{"formula": "Zn4SSe2Te", "sg": "Amm2", "case": "Hg substituting for Zn (next to 2 Se and 2 Te), 1 in 16", "xc": "GGA-PBEsol", "substitution energy [eV]": 1.15}
{"formula": "RbKAgP", "sg": "P21/m", "xc": "WC", "computed band gap [eV]": 1.14}
{"formula": "MgNiN", "sg": "P4/mmm", "xc": "sX-LDA", "remark": "doubtful", "net moment [μB per atom]": 0.35}
{"formula": "C15 Laves phase TaV2", "case": "magnesium substituting for vanadium (Mg(V)), 1 in every 16 substituted", "xc": "r²SCAN", "density of states within about 0.4 eV of the Fermi level [states/eV per atom]": 1.069}